According to hybrid DFT (HSE06), orthorhombic Cd1 S6 Sn5 (No. 35) has a calculated smallest direct gap of 0.834 eV.
At the GLLB-SC level, rhombohedral Cl1 Li4 N1 (No. 166) (-3% biaxial strain in the (0001) plane, other dimensions held) shows a calculated smallest direct gap of 4.262 eV.
At the PBE0@PBE level, monoclinic Al1 As5 Ga7 P3 (No. 8) (-0.8% biaxial strain in the (001) plane) shows a calculated smallest direct gap of 2.458 eV.
At the HSE06@PBE level, tetragonal strontium dibromide (SrBr₂) (No. 136) shows a calculated smallest direct gap of 5.557 eV.
According to DFT (LDA), cubic Hf1 O6 Sn1 Sr2 (No. 225) has a calculated smallest direct gap of 3.982 eV.
According to DFT (LDA), a 2D sheet of bismuth(III) chloride (BiCl₃) has a calculated smallest direct gap of 3.216 eV.
According to PBE0@PBE, monoclinic Cd1 Mg1 O8 Si2 Zn2 (No. 5) (-1.5% biaxial strain in the (010) plane) has a calculated smallest direct gap of 5.306 eV.
At the DFT-PBE level, Y2In2AlN5 (Imm2) (at 6 GPa) shows a calculated smallest direct gap of 1.675 eV.
At the HSEsol level, tetragonal Al2 Lu1 O6 Y1 (No. 121) (on the lattice of LaLuAl2O6) shows a calculated smallest direct gap of 5.246 eV.
At the HSE06+D3(BJ) level, tetragonal As4 Ba8 H2 O1 (No. 139) shows a calculated smallest direct gap of 1.201 eV.
At the rVV10 level, a 2D sheet of copper indium phosphorus selenide (CuInP₂Se₆) shows a calculated smallest direct gap of 0.542 eV.
According to PBE+D3(BJ), monoclinic Au1 Cl4 Ga1 (No. 12) (at 2 GPa) (remark: doubtful) has a calculated smallest direct gap of 2.350 eV.
According to hybrid DFT (HSE06), orthorhombic Ba2 Ga1 S5 Y1 (No. 36) (-1.5% biaxial strain in the (010) plane, other dimensions held) has a calculated smallest direct gap of 2.790 eV.
According to GW (G0W0@PBEsol), NaBr (Pm-3m) (on the lattice of NaCl) has a calculated smallest direct gap of 6.329 eV. Experimentally, unstrained NaBr (NaCl structure, Fm-3m) has a band gap of 7.5 eV.
At the mBJ level, 15R-zinc monosulfide (+4.5% shear strain between [11-20] and [1-100]) shows a calculated smallest direct gap of 3.717 eV. Experiment gives unstrained ZnS (zinc blende, F-43m) a band gap of 3.68 eV (direct, bulk).
According to HSE06@PBE, a 2D sheet of In2 S1 Se1 (+0.5% biaxial strain in its plane) has a calculated smallest direct gap of 2.258 eV.